At the r2SCAN level, an O atom (bonded to 2 In and 2 Zn; 2.57 Å from the defect) at an O vacancy holding one H (charge -1; as H on metal; the missing O was bonded to 2 In, 1 Ga and 1 Zn; nearest metals Zn at 1.8 Å, In at 1.8 Å, Ga at 1.9 Å, In at 2.7 Å and Ga at 3.3 Å) in InGaZnO4 quenched into the amorphous state at 270 K ps⁻¹ (remark: not checked against measurements; a learned potential made the glass; it may ionize in a larger cell; metals trap two of the electrons, and in HSE06 such forms are almost never as stable as charge +1; includes a lasting rearrangement of the glass; without the cell's charged background, about 0.2 eV higher per unit of positive charge; with the core hole its sign may differ) shows an initial-state O 1s core-level shift (CLS) from the mean O binding energy in the defect-free film of -0.31 eV and an O 1s binding energy shift in the initial-state approximation, relative to the same atom without the defect of 0.27 eV.
According to r2SCAN, a substitutional Ir impurity at the Si site in alpha-quartz SiO2 [P3_221] has a Bader charge on Ir for defect charge state q = +2 of 2.15 e, a Bader charge on Ir for defect charge state q = +1 of 1.96 e, a Bader charge on Ir for defect charge state q = 0 of 1.71 e, a Bader charge on Ir for defect charge state q = -1 of 1.39 e, a Bader charge on Ir for defect charge state q = -2 of 0.95 e and a Bader charge on Ir for defect charge state q = -4 of 0.09 e.